We ran r²SCAN on KNa2BN2 (space group I4/mmm) and found that its F_vib including zero-point energy at 50 K is 69 meV atom⁻¹, its F_vib including zero-point energy at 100 K is 66 meV atom⁻¹, its F_vib including zero-point energy at 200 K is 53 meV atom⁻¹, its F_vib including zero-point energy at 298 K is 32 meV atom⁻¹, its F_vib including zero-point energy at 600 K is -69 meV atom⁻¹ and its F_vib including zero-point energy at 1000 K is -258 meV atom⁻¹.
When CoCrV4O12 (space group P1) is calculated with r²SCAN+U, the F_vib including zero-point energy at 50 K is 74 meV atom⁻¹, the F_vib including zero-point energy at 100 K is 72 meV atom⁻¹, the F_vib including zero-point energy at 200 K is 63 meV atom⁻¹, the F_vib including zero-point energy at 298 K is 46 meV atom⁻¹, the F_vib including zero-point energy at 600 K is -39 meV atom⁻¹ and the F_vib including zero-point energy at 1000 K is -205 meV atom⁻¹.
We ran r²SCAN on L12 Cu3Al (space group Pm-3m) and found that its F_vib including zero-point energy at 50 K is 35 meV atom⁻¹, its F_vib including zero-point energy at 100 K is 32 meV atom⁻¹, its F_vib including zero-point energy at 200 K is 16 meV atom⁻¹, its F_vib including zero-point energy at 298 K is -10 meV atom⁻¹, its F_vib including zero-point energy at 600 K is -133 meV atom⁻¹ and its F_vib including zero-point energy at 1000 K is -356 meV atom⁻¹.
We ran r²SCAN on CdZnGe2P4 (space group I-4) and found that its F_vib including zero-point energy at 50 K is 43 meV atom⁻¹, its F_vib including zero-point energy at 100 K is 40 meV atom⁻¹, its F_vib including zero-point energy at 200 K is 25 meV atom⁻¹, its F_vib including zero-point energy at 298 K is 0.0 meV atom⁻¹, its F_vib including zero-point energy at 600 K is -116 meV atom⁻¹ and its F_vib including zero-point energy at 1000 K is -327 meV atom⁻¹.
We ran r²SCAN+rVV10 on BaCaMgAs2 (space group Cmc21) and found that its F_vib including zero-point energy at 50 K is 28 meV atom⁻¹, its F_vib including zero-point energy at 100 K is 23 meV atom⁻¹, its F_vib including zero-point energy at 200 K is 2 meV atom⁻¹, its F_vib including zero-point energy at 298 K is -30 meV atom⁻¹, its F_vib including zero-point energy at 600 K is -173 meV atom⁻¹ and its F_vib including zero-point energy at 1000 K is -422 meV atom⁻¹.
We ran r²SCAN on MgZn3O4 (space group Pmn21) and found that its F_vib including zero-point energy at 50 K is 63 meV atom⁻¹, its F_vib including zero-point energy at 100 K is 61 meV atom⁻¹, its F_vib including zero-point energy at 200 K is 52 meV atom⁻¹, its F_vib including zero-point energy at 298 K is 35 meV atom⁻¹, its F_vib including zero-point energy at 600 K is -54 meV atom⁻¹ and its F_vib including zero-point energy at 1000 K is -228 meV atom⁻¹.
When Fe5Ni2 (space group I4/mmm) is calculated with r²SCAN, the F_vib including zero-point energy at 50 K is 39 meV atom⁻¹, the F_vib including zero-point energy at 100 K is 37 meV atom⁻¹, the F_vib including zero-point energy at 200 K is 23 meV atom⁻¹, the F_vib including zero-point energy at 298 K is 0.0 meV atom⁻¹, the F_vib including zero-point energy at 600 K is -115 meV atom⁻¹ and the F_vib including zero-point energy at 1000 K is -325 meV atom⁻¹.
We ran r²SCAN+rVV10 on C3H9AlO9 (space group R-3) and found that its F_vib including zero-point energy at 50 K is 190 meV atom⁻¹, its F_vib including zero-point energy at 100 K is 189 meV atom⁻¹, its F_vib including zero-point energy at 200 K is 183 meV atom⁻¹, its F_vib including zero-point energy at 298 K is 172 meV atom⁻¹, its F_vib including zero-point energy at 600 K is 118 meV atom⁻¹ and its F_vib including zero-point energy at 1000 K is 6 meV atom⁻¹.
We ran r²SCAN on La(CN2)F (space group Cmcm) and found that its F_vib including zero-point energy at 50 K is 88 meV atom⁻¹, its F_vib including zero-point energy at 100 K is 87 meV atom⁻¹, its F_vib including zero-point energy at 200 K is 76 meV atom⁻¹, its F_vib including zero-point energy at 298 K is 58 meV atom⁻¹, its F_vib including zero-point energy at 600 K is -31 meV atom⁻¹ and its F_vib including zero-point energy at 1000 K is -201 meV atom⁻¹.
We ran r²SCAN+U on LaUO2Cl2 (space group P4mm) and found that its F_vib including zero-point energy at 50 K is 39 meV atom⁻¹, its F_vib including zero-point energy at 100 K is 36 meV atom⁻¹, its F_vib including zero-point energy at 200 K is 19 meV atom⁻¹, its F_vib including zero-point energy at 298 K is -7 meV atom⁻¹, its F_vib including zero-point energy at 600 K is -130 meV atom⁻¹ and its F_vib including zero-point energy at 1000 K is -352 meV atom⁻¹.
We ran r²SCAN on PdGeF6 (space group R-3) and found that its F_vib including zero-point energy at 50 K is 57 meV atom⁻¹, its F_vib including zero-point energy at 100 K is 55 meV atom⁻¹, its F_vib including zero-point energy at 200 K is 44 meV atom⁻¹, its F_vib including zero-point energy at 298 K is 25 meV atom⁻¹, its F_vib including zero-point energy at 600 K is -72 meV atom⁻¹ and its F_vib including zero-point energy at 1000 K is -257 meV atom⁻¹.
We ran r²SCAN+rVV10 on K2MgZr2Se6 (space group C2/m) and found that its F_vib including zero-point energy at 50 K is 25 meV atom⁻¹, its F_vib including zero-point energy at 100 K is 21 meV atom⁻¹, its F_vib including zero-point energy at 200 K is -2 meV atom⁻¹, its F_vib including zero-point energy at 298 K is -36 meV atom⁻¹, its F_vib including zero-point energy at 600 K is -183 meV atom⁻¹ and its F_vib including zero-point energy at 1000 K is -437 meV atom⁻¹.
We ran r²SCAN+rVV10 on BaYCuTe3 (space group Cmcm) and found that its F_vib including zero-point energy at 50 K is 18 meV atom⁻¹, its F_vib including zero-point energy at 100 K is 10 meV atom⁻¹, its F_vib including zero-point energy at 200 K is -19 meV atom⁻¹, its F_vib including zero-point energy at 298 K is -60 meV atom⁻¹, its F_vib including zero-point energy at 600 K is -231 meV atom⁻¹ and its F_vib including zero-point energy at 1000 K is -518 meV atom⁻¹.
We ran r²SCAN on Ag6V2O5(AsO4)2 (space group C2/c) and found that its F_vib including zero-point energy at 50 K is 59 meV atom⁻¹, its F_vib including zero-point energy at 100 K is 54 meV atom⁻¹, its F_vib including zero-point energy at 200 K is 38 meV atom⁻¹, its F_vib including zero-point energy at 298 K is 13 meV atom⁻¹, its F_vib including zero-point energy at 600 K is -99 meV atom⁻¹ and its F_vib including zero-point energy at 1000 K is -304 meV atom⁻¹.
We ran r²SCAN+rVV10 on HgAs2 (space group P-3m1) and found that its F_vib including zero-point energy at 50 K is 17 meV atom⁻¹, its F_vib including zero-point energy at 100 K is 5 meV atom⁻¹, its F_vib including zero-point energy at 200 K is -33 meV atom⁻¹, its F_vib including zero-point energy at 298 K is -83 meV atom⁻¹, its F_vib including zero-point energy at 600 K is -277 meV atom⁻¹ and its F_vib including zero-point energy at 1000 K is -595 meV atom⁻¹.
We ran r²SCAN+rVV10 on Sn4As3 (space group R-3m) and found that its F_vib including zero-point energy at 50 K is 19 meV atom⁻¹, its F_vib including zero-point energy at 100 K is 12 meV atom⁻¹, its F_vib including zero-point energy at 200 K is -15 meV atom⁻¹, its F_vib including zero-point energy at 298 K is -55 meV atom⁻¹, its F_vib including zero-point energy at 600 K is -221 meV atom⁻¹ and its F_vib including zero-point energy at 1000 K is -500 meV atom⁻¹.
When vacancy-ordered double perovskite rubidium hexachlorozirconate is calculated with r²SCAN+rVV10, the F_vib including zero-point energy at 50 K is 24 meV atom⁻¹, the F_vib including zero-point energy at 100 K is 17 meV atom⁻¹, the F_vib including zero-point energy at 200 K is -10 meV atom⁻¹, the F_vib including zero-point energy at 298 K is -48 meV atom⁻¹, the F_vib including zero-point energy at 600 K is -208 meV atom⁻¹ and the F_vib including zero-point energy at 1000 K is -480 meV atom⁻¹.
When MnSbSe4 (space group C2/m) is calculated with r²SCAN+rVV10, the F_vib including zero-point energy at 50 K is 26 meV atom⁻¹, the F_vib including zero-point energy at 100 K is 22 meV atom⁻¹, the F_vib including zero-point energy at 200 K is 0.0 meV atom⁻¹, the F_vib including zero-point energy at 298 K is -33 meV atom⁻¹, the F_vib including zero-point energy at 600 K is -178 meV atom⁻¹ and the F_vib including zero-point energy at 1000 K is -430 meV atom⁻¹.
We ran r²SCAN+rVV10 on Ba3B2S6 (space group C2/c) and found that its F_vib including zero-point energy at 50 K is 48 meV atom⁻¹, its F_vib including zero-point energy at 100 K is 44 meV atom⁻¹, its F_vib including zero-point energy at 200 K is 27 meV atom⁻¹, its F_vib including zero-point energy at 298 K is 0.0 meV atom⁻¹, its F_vib including zero-point energy at 600 K is -122 meV atom⁻¹ and its F_vib including zero-point energy at 1000 K is -341 meV atom⁻¹.
When CsRbWS4 (space group P21/m) is calculated with r²SCAN+rVV10, the F_vib including zero-point energy at 50 K is 31 meV atom⁻¹, the F_vib including zero-point energy at 100 K is 24 meV atom⁻¹, the F_vib including zero-point energy at 200 K is -3 meV atom⁻¹, the F_vib including zero-point energy at 298 K is -39 meV atom⁻¹, the F_vib including zero-point energy at 600 K is -193 meV atom⁻¹ and the F_vib including zero-point energy at 1000 K is -456 meV atom⁻¹.
When TlAgZnF6 (space group P-31c) is calculated with r²SCAN, the F_vib including zero-point energy at 50 K is 39 meV atom⁻¹, the F_vib including zero-point energy at 100 K is 35 meV atom⁻¹, the F_vib including zero-point energy at 200 K is 16 meV atom⁻¹, the F_vib including zero-point energy at 298 K is -12 meV atom⁻¹, the F_vib including zero-point energy at 600 K is -140 meV atom⁻¹ and the F_vib including zero-point energy at 1000 K is -368 meV atom⁻¹.
We ran r²SCAN on InSi23 (space group Pm-3n) and found that its F_vib including zero-point energy at 50 K is 57 meV atom⁻¹, its F_vib including zero-point energy at 100 K is 55 meV atom⁻¹, its F_vib including zero-point energy at 200 K is 46 meV atom⁻¹, its F_vib including zero-point energy at 298 K is 28 meV atom⁻¹, its F_vib including zero-point energy at 600 K is -65 meV atom⁻¹ and its F_vib including zero-point energy at 1000 K is -244 meV atom⁻¹.
When LaMg2NbN4 (space group Pmn21) is calculated with r²SCAN, the F_vib including zero-point energy at 50 K is 68 meV atom⁻¹, the F_vib including zero-point energy at 100 K is 67 meV atom⁻¹, the F_vib including zero-point energy at 200 K is 58 meV atom⁻¹, the F_vib including zero-point energy at 298 K is 42 meV atom⁻¹, the F_vib including zero-point energy at 600 K is -42 meV atom⁻¹ and the F_vib including zero-point energy at 1000 K is -209 meV atom⁻¹.
When ZrTiF6 (space group R-3m) is calculated with r²SCAN+U, the F_vib including zero-point energy at 50 K is 48 meV atom⁻¹, the F_vib including zero-point energy at 100 K is 45 meV atom⁻¹, the F_vib including zero-point energy at 200 K is 30 meV atom⁻¹, the F_vib including zero-point energy at 298 K is 6 meV atom⁻¹, the F_vib including zero-point energy at 600 K is -107 meV atom⁻¹ and the F_vib including zero-point energy at 1000 K is -314 meV atom⁻¹.
We ran r²SCAN on Rb3ZnH5 (space group I4/mcm) and found that its F_vib including zero-point energy at 50 K is 89 meV atom⁻¹, its F_vib including zero-point energy at 100 K is 85 meV atom⁻¹, its F_vib including zero-point energy at 200 K is 67 meV atom⁻¹, its F_vib including zero-point energy at 298 K is 43 meV atom⁻¹, its F_vib including zero-point energy at 600 K is -63 meV atom⁻¹ and its F_vib including zero-point energy at 1000 K is -253 meV atom⁻¹.
We ran r²SCAN+U on Ni2Ge3O8 (space group C2/m) and found that its F_vib including zero-point energy at 50 K is 77 meV atom⁻¹, its F_vib including zero-point energy at 100 K is 76 meV atom⁻¹, its F_vib including zero-point energy at 200 K is 70 meV atom⁻¹, its F_vib including zero-point energy at 298 K is 57 meV atom⁻¹, its F_vib including zero-point energy at 600 K is -16 meV atom⁻¹ and its F_vib including zero-point energy at 1000 K is -166 meV atom⁻¹.
We ran r²SCAN on Zn3As2O6 (space group P21/c) and found that its F_vib including zero-point energy at 50 K is 62 meV atom⁻¹, its F_vib including zero-point energy at 100 K is 60 meV atom⁻¹, its F_vib including zero-point energy at 200 K is 47 meV atom⁻¹, its F_vib including zero-point energy at 298 K is 27 meV atom⁻¹, its F_vib including zero-point energy at 600 K is -72 meV atom⁻¹ and its F_vib including zero-point energy at 1000 K is -258 meV atom⁻¹.
When Cu2Al6O5(BO3)4 (space group Cm) is calculated with r²SCAN, the F_vib including zero-point energy at 50 K is 103 meV atom⁻¹, the F_vib including zero-point energy at 100 K is 102 meV atom⁻¹, the F_vib including zero-point energy at 200 K is 97 meV atom⁻¹, the F_vib including zero-point energy at 298 K is 87 meV atom⁻¹, the F_vib including zero-point energy at 600 K is 27 meV atom⁻¹ and the F_vib including zero-point energy at 1000 K is -103 meV atom⁻¹.
When MgCrBO4 (space group Pnma) is calculated with r²SCAN+U, the F_vib including zero-point energy at 50 K is 96 meV atom⁻¹, the F_vib including zero-point energy at 100 K is 96 meV atom⁻¹, the F_vib including zero-point energy at 200 K is 92 meV atom⁻¹, the F_vib including zero-point energy at 298 K is 84 meV atom⁻¹, the F_vib including zero-point energy at 600 K is 27 meV atom⁻¹ and the F_vib including zero-point energy at 1000 K is -100 meV atom⁻¹.
We ran r²SCAN on rubidium metaborate (space group R-3c) and found that its F_vib including zero-point energy at 50 K is 91 meV atom⁻¹, its F_vib including zero-point energy at 100 K is 87 meV atom⁻¹, its F_vib including zero-point energy at 200 K is 73 meV atom⁻¹, its F_vib including zero-point energy at 298 K is 52 meV atom⁻¹, its F_vib including zero-point energy at 600 K is -44 meV atom⁻¹ and its F_vib including zero-point energy at 1000 K is -222 meV atom⁻¹.
When olivine lithium magnesium orthophosphate is calculated with r²SCAN, the F_vib including zero-point energy at 50 K is 90 meV atom⁻¹, the F_vib including zero-point energy at 100 K is 90 meV atom⁻¹, the F_vib including zero-point energy at 200 K is 84 meV atom⁻¹, the F_vib including zero-point energy at 298 K is 73 meV atom⁻¹, the F_vib including zero-point energy at 600 K is 6 meV atom⁻¹ and the F_vib including zero-point energy at 1000 K is -135 meV atom⁻¹.
When CsOsH2Br8 (space group P-1) is calculated with r²SCAN+rVV10, the F_vib including zero-point energy at 50 K is 44 meV atom⁻¹, the F_vib including zero-point energy at 100 K is 36 meV atom⁻¹, the F_vib including zero-point energy at 200 K is 8 meV atom⁻¹, the F_vib including zero-point energy at 298 K is -30 meV atom⁻¹, the F_vib including zero-point energy at 600 K is -187 meV atom⁻¹ and the F_vib including zero-point energy at 1000 K is -452 meV atom⁻¹.